Crystal & System & Theory & Remark & Result \\
\hline
aqueous-phase C2H2O3²⁻ & singlet; ligand, in any protonation state: glycolate & B3LYP-D4/C-PCM with 12 explicit outer waters & - & avg. no. of H-bonds donated to outer H₂O 0.0; average number of hydrogen bonds accepted from outer-sphere water molecules 7.3 \\
amorphous Si3N4 with 4.3 NH2 and 4.3 NH per nm² & reaction N-H* + Ru(tmm)(CO)3 → N-Ru(CO)3(tmm·H)* (Ru(tmm)(CO)3 = tricarbonyl(trimethylenemethane)ruthenium) at a full inhibitor layer of butyltrihydroxysilane (bound by Si(nBu)(OH)3 + NH2* → SiC4H11O3* + NH3; 3.4 per nm²), 1.16 nm² cell & ωB97M-V//r2SCAN+rVV10 & not checked against measurements; from a constrained structure, not a true saddle; its edge-sharing tetrahedra may be unusually reactive; one patch of a glass that a learned potential made; the slab has a lower form & transition-state energy relative to the separated reactants 3.89 eV; E_TS − E_IS, with the adsorbed state as initial state (IS) 4.51 eV; inhibitor-induced shift in transition-state energy (inhibited minus uninhibited surface, each at its best site) 3.34 eV \\
gaseous NiCl2(OH2) & name: aquadichloronickel & ωB97M-V//ωB97X-D3(BJ) & - & ground-state spin multiplicity (2S + 1) 3 \\
amorphous In-Ga-Zn-O (In:Ga:Zn = 10:1:1) & O atom (bonded to 2 In and 1 Ga; 3.79 Å from the defect) at interstitial H (charge -1; as a hydroxyl; nearest metals Zn at 2.3 Å, Ga at 2.4 Å, In at 2.6 Å, In at 2.6 Å and In at 2.9 Å) & r²SCAN & not checked against measurements; a learned potential made the glass; it may ionize in a larger cell; metals trap two of the electrons, and in HSE06 such forms are almost never as stable as charge +1; includes a lasting rearrangement of the glass; without the cell's charged background, about 0.2 eV higher per unit of positive charge; with the core hole its sign may differ & initial-state chemical shift of the O 1s binding energy from its mean in the defect-free film 0.27 eV; defect-induced initial-state shift in the O 1s binding energy of the same atom -0.04 eV \\
surface reaction SiH2Cl2(ads) → SiH2Cl(ads) + Cl(ads) on C49-TiSi2(021) with Si termination (lattice parameters a < c < b) & - & harmonic transition-state theory on optB88-vdW//rev-vdW-DF2 & the same calculation in rev-vdW-DF2 missed its lab check on barriers; DFT didn't follow the whole path & log₁₀ of the forward rate constant k_f (s⁻¹) at 200 °C 7.0; log₁₀ of the forward rate constant k_f (s⁻¹) at 300 °C 7.7; log₁₀ of the forward rate constant k_f (s⁻¹) at 400 °C 8.3; log10(k_rev/s⁻¹) at 300 °C, per site at unit coverages -1.5; log10 of the reactive sticking coefficient at 300 °C -4.6 \\
O vacancy with added N near the amorphous SiO2/amorphous InGaZnO4 interface & 1.3 Å into the amorphous InGaZnO4 from interface 1 & HSE & one site in one model; the passivant doesn't stay bonded at the defect; this method missed its lab check & isotropic N-14 hyperfine coupling constant of the atom with the largest spin density, charge state +4 11.1 MHz \\
the gas-phase dissociative ionization e⁻ + ZnCl2(SMe2) → ZnCl2 + Me2S⁺ + 2 e⁻ & - & PBE0-D3(BJ)//ωB97X-D3(BJ) & not checked against measurements & thermochemical threshold at 0 K 9.25 eV \\
bond-breaking step NH3* → NH2* + hydrogen adatom on rhodium (111) with a preadsorbed CH2CHCH2 density of 2.0 nm⁻² & 1.01 nm² cell & r2SCAN+rVV10//rev-vdW-DF2 & not checked against measurements; the slab's lower magnetic state isn't used & energy change of the surface reaction, each species adsorbed on its own -0.10 eV \\
gas-phase dissociative ionization e⁻ + Zn(SiMe3) → Zn⁺ + SiMe3 + 2 e⁻ & - & PBE0-D3(BJ)//ωB97X-D3(BJ) & not checked against measurements & thermochemical threshold at 0 K 9.94 eV \\
gas-phase insertion Ti(N(CH3)2)2Cl2 + SiH2 → Ti(N(CH3)2)2(SiH2Cl)Cl & - & collision theory for hard spheres 5 Å across & not checked against measurements; no saddle was found, and the real rate may be far lower; may be far slower at low pressure & upper bound on log10 k_HPL at 100 °C (k in cm³/molecule/s) -9.4; upper bound on log10 k_HPL at 200 °C (k in cm³/molecule/s) -9.3; upper bound on log10 k_HPL at 300 °C (k in cm³/molecule/s) -9.3; upper bound on log10 k_HPL at 400 °C (k in cm³/molecule/s) -9.2 \\
the reaction CH3C(O)CHCHCHCH* → CH3C(O)CHCHCHC* + H* on Ru(0001) & - & harmonic transition-state theory on optB88-vdW//rev-vdW-DF2 & the same calculation in rev-vdW-DF2 missed its lab check on barriers & log₁₀ of the forward rate constant k_f (s⁻¹) at 200 °C 10.5; log₁₀ of the forward rate constant k_f (s⁻¹) at 300 °C 11.0; log₁₀ of the forward rate constant k_f (s⁻¹) at 400 °C 11.3; log10(k_rev/s⁻¹) at 300 °C, per site at unit coverages 7.9 \\
Cu occupying a Ru site at the coincidence-site-lattice Σ7 (321)[-111] symmetric tilt boundary in CsCl-type RuAl & substituting for Ru 2.9 Å from the boundary plane, one solute atom per 1.00 nm² & r²SCAN & not checked against measurements & energy change on moving the solute from a substitutional site in bulk RuAl to the segregation site 0.12 eV \\